Relaxed structures from a DFT study of these cases:
- Nb in place of one Ni atom in the top plane of the ferromagnetic Ni(111) surface
- Nb in place of one Ni atom 2.0 Å below the ferromagnetic Ni(111) surface
- Nb in place of one Ni atom 4.0 Å below the ferromagnetic Ni(111) surface

They can include metastable forms, forms that only their symmetry keeps from distorting, and reference structures, such as a clean host or a free molecule. Many lattices were held, and may come from another functional. Learned potentials proposed many of the starting structures, and made any amorphous part.

A slab (1 Nb and 53 Ni atoms, net moment 27.8 μB), relaxed in rev-vdW-DF2 with the first 18 atoms held:
54
Lattice="7.4071 0 0 -3.7035 6.4147 0 0 0 23.6" pbc="T T F"
Ni 0 1.425 5.5
Ni 2.469 1.425 5.5
Ni 4.938 1.425 5.5
Ni -1.234 3.564 5.5
Ni 1.234 3.564 5.5
Ni 3.703 3.564 5.5
Ni -2.469 5.702 5.5
Ni 0 5.702 5.5
Ni 2.469 5.702 5.5
Ni 1.234 0.713 7.516
Ni 3.704 0.713 7.516
Ni 6.172 0.713 7.516
Ni 0 2.851 7.516
Ni 2.469 2.851 7.516
Ni 4.938 2.851 7.516
Ni -1.234 4.989 7.516
Ni 1.234 4.989 7.516
Ni 3.704 4.989 7.516
Ni 0.001 0.001 9.534
Ni 2.469 0 9.534
Ni 4.936 0.001 9.533
Ni -1.235 2.138 9.538
Ni 1.234 2.137 9.533
Ni 3.704 2.136 9.533
Ni -2.467 4.277 9.533
Ni -0.002 4.277 9.533
Ni 2.469 4.276 9.516
Ni 1.239 3.567 11.534
Ni 3.699 3.566 11.534
Ni 2.469 5.698 11.534
Ni 0 1.426 11.564
Ni 2.469 1.424 11.56
Ni 4.938 1.426 11.563
Ni -1.234 3.564 11.563
Ni -2.468 5.703 11.56
Ni -0.001 5.703 11.56
Ni 1.234 0.714 13.592
Ni 3.705 0.714 13.592
Ni 6.173 0.712 13.589
Ni 0.002 2.853 13.589
Ni 2.469 2.858 13.555
Ni 4.937 2.852 13.588
Ni -1.234 4.989 13.592
Ni 1.241 4.986 13.555
Ni 3.698 4.986 13.555
Ni 2.47 0 15.603
Ni 1.26 2.135 15.591
Ni 3.68 2.135 15.591
Ni -2.477 4.3 15.59
Ni 0.01 4.3 15.591
Ni 2.47 4.277 15.557
Ni -3.687 6.396 15.59
Ni 1.22 6.396 15.591
Nb -1.234 2.138 15.703

A slab (1 Nb and 53 Ni atoms, net moment 27.6 μB), relaxed in rev-vdW-DF2 with the first 18 atoms held:
54
Lattice="7.4071 0 0 -3.7035 6.4147 0 0 0 23.6" pbc="T T F"
Ni 0 1.425 5.5
Ni 2.469 1.425 5.5
Ni 4.938 1.425 5.5
Ni -1.234 3.564 5.5
Ni 1.234 3.564 5.5
Ni 3.703 3.564 5.5
Ni -2.469 5.702 5.5
Ni 0 5.702 5.5
Ni 2.469 5.702 5.5
Ni 1.234 0.713 7.516
Ni 3.704 0.713 7.516
Ni 6.172 0.713 7.516
Ni 0 2.851 7.516
Ni 2.469 2.851 7.516
Ni 4.938 2.851 7.516
Ni -1.234 4.989 7.516
Ni 1.234 4.989 7.516
Ni 3.704 4.989 7.516
Ni 0 0 9.534
Ni 2.469 -0.001 9.538
Ni 4.937 0 9.533
Ni -1.235 2.139 9.533
Ni 1.241 2.143 9.519
Ni 3.696 2.143 9.519
Ni -2.469 4.277 9.538
Ni -0.001 4.277 9.538
Ni 2.468 4.268 9.519
Ni 0.009 1.432 11.54
Ni 4.926 1.432 11.54
Ni 2.468 5.691 11.54
Ni 2.468 1.429 11.55
Ni -1.236 3.563 11.563
Ni 1.236 3.563 11.551
Ni 3.699 3.563 11.55
Ni -2.472 5.703 11.564
Ni 0 5.703 11.563
Ni 1.25 0.712 13.584
Ni 3.683 0.712 13.584
Ni 0.005 2.869 13.584
Ni 2.467 2.852 13.578
Ni 4.929 2.869 13.584
Ni -1.237 4.99 13.587
Ni 1.221 4.976 13.584
Ni 3.712 4.976 13.584
Nb 6.17 0.714 13.697
Ni 1.222 2.134 15.576
Ni 3.711 2.134 15.576
Ni -2.468 4.28 15.584
Ni -0.006 4.28 15.584
Ni 2.467 4.289 15.576
Ni -1.237 6.412 15.584
Ni -1.237 2.164 15.712
Ni -3.685 6.404 15.712
Ni 1.211 6.404 15.712

A slab (1 Nb and 53 Ni atoms, net moment 27.9 μB), relaxed in rev-vdW-DF2 with the first 18 atoms held:
54
Lattice="7.4071 0 0 -3.7035 6.4147 0 0 0 23.6" pbc="T T F"
Ni 0 1.425 5.5
Ni 2.469 1.425 5.5
Ni 4.938 1.425 5.5
Ni -1.234 3.564 5.5
Ni 1.234 3.564 5.5
Ni 3.703 3.564 5.5
Ni -2.469 5.702 5.5
Ni 0 5.702 5.5
Ni 2.469 5.702 5.5
Ni 1.234 0.713 7.516
Ni 3.704 0.713 7.516
Ni 6.172 0.713 7.516
Ni 0 2.851 7.516
Ni 2.469 2.851 7.516
Ni 4.938 2.851 7.516
Ni -1.234 4.989 7.516
Ni 1.234 4.989 7.516
Ni 3.704 4.989 7.516
Ni -1.22 2.147 9.521
Ni 1.234 2.14 9.541
Ni 3.688 2.147 9.521
Ni 0.001 4.276 9.541
Ni 2.467 4.276 9.541
Ni 1.234 6.398 9.521
Ni -0.001 0 9.554
Ni 2.469 0 9.554
Ni -2.47 4.276 9.554
Ni 0.022 1.423 11.587
Ni 2.443 1.423 11.587
Nb 4.936 1.425 11.604
Ni -1.226 3.586 11.587
Ni 1.233 3.564 11.574
Ni 3.692 3.586 11.587
Ni -2.47 5.702 11.595
Ni -0.015 5.683 11.587
Ni 2.481 5.683 11.587
Ni 1.233 0.706 13.638
Ni 2.469 2.85 13.607
Ni -0.003 2.85 13.607
Ni -1.242 4.992 13.638
Ni 1.233 4.991 13.607
Ni 3.708 4.992 13.637
Ni 3.677 0.699 13.663
Ni 6.196 0.698 13.664
Ni 4.936 2.879 13.663
Ni -1.23 2.142 15.636
Ni 1.234 2.14 15.612
Ni 3.697 2.141 15.636
Ni 0 4.276 15.612
Ni 2.467 4.276 15.612
Ni 1.233 6.409 15.636
Ni -2.47 4.29 15.671
Ni -3.693 6.408 15.671
Ni -1.248 6.408 15.671
